{"compound": "La2Pd4GaAl3", "space_group": "P-4m2", "system": "uniaxial [001] strain of -3.6%", "method": "LDA+SOC", "uniaxial stress (tension positive) [GPa]": -2.256}
{"compound": "Ba2BiTaO6", "space_group": "C2/m", "system": "-4.5% strain along the [010] axis, no transverse cell relaxation", "method": "GGA-PBEsol", "uniaxial stress (tension positive) [GPa]": -10.67}
{"compound": "La2Pd3CuGa4", "space_group": "P-4m2", "system": "uniaxial [100] strain of -1.6%", "method": "GGA-PBEsol", "uniaxial stress (tension positive) [GPa]": -1.354}
{"compound": "ScNiGa", "space_group": "P-62m", "system": "+3% strain along the [1-100] axis, no transverse cell relaxation", "method": "GGA-PBEsol", "uniaxial stress (tension positive) [GPa]": 5.092}
{"compound": "BaCr2O5", "space_group": "Pmmn", "system": "+4.5% strain along the [001] axis, no transverse cell relaxation", "method": "r²SCAN", "uniaxial stress (tension positive) [GPa]": 2.910}
{"compound": "Nb6InGa", "space_group": "Pm-3", "system": "uniaxial [111] strain of +2.4%", "method": "r²SCAN", "uniaxial stress (tension positive) [GPa]": 2.037}
{"compound": "Sc2Cu2Ga", "space_group": "P4/mbm", "system": "uniaxial [110] strain of -1.2%", "method": "GGA-PBEsol", "uniaxial stress (tension positive) [GPa]": -1.348}
{"compound": "C32H16B2Co2O8", "space_group": "P-1", "system": "+3.6% strain along the [100] axis, no transverse cell relaxation", "method": "r²SCAN+rVV10", "remark": "doubtful: the cell isn't fully relaxed", "uniaxial stress (tension positive) [GPa]": 0.386}
{"compound": "Co2Ru4Ni6Cu3", "space_group": "C2/m", "system": "-2.25% strain along the [010] axis, no transverse cell relaxation", "method": "HSE", "remark": "doubtful", "uniaxial stress (tension positive) [GPa]": -8.204}
{"compound": "K2PbCd2Te4", "space_group": "C2/m", "system": "uniaxial [100] strain of -1%", "method": "GGA-PBEsol", "uniaxial stress (tension positive) [GPa]": -0.405}
{"compound": "In4AlN4As", "space_group": "R3m", "system": "+2.4% strain along the [0001] axis, no transverse cell relaxation", "method": "GGA-PBEsol", "uniaxial stress (tension positive) [GPa]": 3.436}
{"compound": "Sn2WMoS8", "space_group": "P3m1", "system": "uniaxial [1-100] strain of -1%", "method": "rev-vdW-DF2", "uniaxial stress (tension positive) [GPa]": -1.732}